Within r2SCAN, the 193Ir Mössbauer spectrum of Y2MnIr4Ga3 in P-4m2 is found to have a mean IS (vs. metallic Ir) of 0.61 mm/s.
Within r2SCAN, the Mössbauer signal from 193Ir nuclei in tetragonal Mg<sub>2</sub>Ir<sub>3</sub>PtSi<sub>4</sub> in #115 is found to have a mean IS (vs. metallic Ir) of 0.96 mm/s.
The Mössbauer signal from 193Ir nuclei in tetragonal Ti<sub>2</sub>MnIr<sub>2</sub>ZnAl<sub>2</sub> in #115 was studied in r2SCAN, where its mean IS (vs. metallic Ir) equals 1.15 mm/s.
Within r2SCAN, the Mössbauer signal from 193Ir nuclei in rhombohedral MgTi<sub>3</sub>Ir<sub>4</sub> in #166 is found to have a mean IS (vs. metallic Ir) of 1.02 mm/s.
The Mössbauer signal from 193Ir nuclei in tetragonal Sc<sub>4</sub>RuIr<sub>3</sub> in #139 was studied in r2SCAN, where its mean IS (vs. metallic Ir) equals 1.18 mm/s.
Within r2SCAN, the Mössbauer signal from 193Ir nuclei in monoclinic Y<sub>4</sub>Ir<sub>4</sub>Ga in #12 is found to have a mean IS (vs. metallic Ir) of 1.61 mm/s.
The Mössbauer signal from 193Ir nuclei in monoclinic Y<sub>6</sub>Co<sub>2</sub>Ir in #12 was studied in r2SCAN, where its mean IS (vs. metallic Ir) equals 1.61 mm/s.
Within r2SCAN, the 193Ir Mössbauer spectrum of NiIr2Zn in Cm is found to have a mean IS (vs. metallic Ir) of 0.33 mm/s.
The 193Ir Mössbauer spectrum of Zr3Ir6Si5 in Pmmn was studied in r2SCAN, where its mean IS (vs. metallic Ir) equals 0.22 mm/s.
Within r2SCAN, the 193Ir Mössbauer spectrum of Ir3Ga2Al in P4/mmm is found to have a mean IS (vs. metallic Ir) of -1.05 mm/s.
Within r2SCAN, the Mössbauer signal from 193Ir nuclei in tetragonal CoRu<sub>3</sub>Ir<sub>12</sub> in #123 is found to have a mean IS (vs. metallic Ir) of 0.42 mm/s.
The Mössbauer signal from 193Ir nuclei in tetragonal La<sub>2</sub>Ir<sub>4</sub>GeSb<sub>3</sub> in #115 was studied in r2SCAN, where its mean IS (vs. metallic Ir) equals -0.59 mm/s.
The Mössbauer signal from 193Ir nuclei in tetragonal La<sub>8</sub>RhIr<sub>5</sub> in #82 was studied in r2SCAN, where its mean IS (vs. metallic Ir) equals 2.93 mm/s.
Within r2SCAN, the 193Ir Mössbauer spectrum of Y2Ir4InSn3 in P-4m2 is found to have a mean IS (vs. metallic Ir) of -0.26 mm/s.
The Mössbauer signal from 193Ir nuclei in monoclinic Sr<sub>2</sub>Ir<sub>2</sub>InSn<sub>3</sub> in #8 was studied in r2SCAN, where its mean IS (vs. metallic Ir) equals -0.08 mm/s.
Within r2SCAN, the Mössbauer signal from 193Ir nuclei in monoclinic Cr<sub>3</sub>Ir<sub>7</sub> in #12 is found to have a mean IS (vs. metallic Ir) of 0.72 mm/s.
Within r2SCAN, the Mössbauer signal from 193Ir nuclei in cubic Ir<sub>7</sub>Zn in #225 is found to have a mean IS (vs. metallic Ir) of 0.06 mm/s.
The Mössbauer signal from 193Ir nuclei in monoclinic MnRuIr<sub>3</sub> in #12 was studied in r2SCAN, where its mean IS (vs. metallic Ir) equals 0.56 mm/s.
Ir-193 Moessbauer spectrometry of Ba2HfIrO6 in R-3m was studied in r2SCAN, where its mean IS (vs. metallic Ir) equals -0.93 mm/s.
The Mössbauer signal from 193Ir nuclei in monoclinic Ir<sub>3</sub>Te<sub>2</sub>Se<sub>4</sub> in #12 was studied in r2SCAN, where its mean IS (vs. metallic Ir) equals -0.64 mm/s.
The Mössbauer signal from 193Ir nuclei in hexagonal Ca<sub>6</sub>Ir<sub>5</sub>Al<sub>7</sub> in #193 was studied in r2SCAN, where its mean IS (vs. metallic Ir) equals 0.66 mm/s.
Within r2SCAN, the 193Ir Mössbauer spectrum of La2Ir3CuGa4 in P-4m2 is found to have a mean IS (vs. metallic Ir) of 0.92 mm/s.
The Mössbauer signal from 193Ir nuclei in tetragonal UIr<sub>2</sub>Si<sub>2</sub> in #129 was studied in r2SCAN, where its mean IS (vs. metallic Ir) equals 0.68 mm/s.
The Mössbauer signal from 193Ir nuclei in monoclinic Sr<sub>2</sub>Ir<sub>3</sub>Zn<sub>2</sub> in #12 was studied in r2SCAN, where its mean IS (vs. metallic Ir) equals 1.51 mm/s.